Calculated properties

Within CHGNet 0.3.0 (machine-learned potential), L12 AuAg3 [Pm-3m] (remark: without LO-TO splitting) is found to have a highest Γ-point phonon frequency of 112 cm-1.